Simulation summary

formula	space group	functional	result
C4H6N8O4	Fdd2	r²SCAN+rVV10	minimum H–N interatomic distance 1.02 Å; minimum C–H interatomic distance 1.09 Å; minimum O–N interatomic distance 1.24 Å; nearest-neighbour N–N distance 1.33 Å; minimum C–N interatomic distance 1.34 Å
cubic Rb₃NbSe₄	I4̄3m	r²SCAN+rVV10	minimum Nb–Se interatomic distance 2.42 Å; minimum Rb–Se interatomic distance 3.36 Å
rhombohedral Ni₅Ti(PO₄)₆	R3	r²SCAN+U	minimum P–O interatomic distance 1.51 Å; minimum Ti–O interatomic distance 1.86 Å; minimum Ni–O interatomic distance 1.94 Å
orthorhombic YHfNi₁₀	Pmmm	DFT-r2SCAN	nearest-neighbour Ni–Ni distance 2.34 Å; minimum Hf–Ni interatomic distance 2.67 Å; minimum Y–Ni interatomic distance 2.79 Å
BiTiSbO6	P312	DFT-r2SCAN	minimum Ti–O interatomic distance 1.97 Å; minimum Sb–O interatomic distance 1.98 Å; minimum Bi–O interatomic distance 2.39 Å
Zr6Ru7Al16	Fm-3m	DFT-r2SCAN	minimum Ru–Al interatomic distance 2.51 Å; minimum Zr–Al interatomic distance 2.91 Å
Ag8GeTe6	P1	r²SCAN+rVV10	minimum Ge–Te interatomic distance 2.54 Å; minimum Ag–Te interatomic distance 2.75 Å
monoclinic Rb₂LiUSe₄	P2/m	r²SCAN+rVV10	minimum U–Se interatomic distance 2.67 Å; minimum Li–Se interatomic distance 2.81 Å; minimum Rb–Se interatomic distance 3.35 Å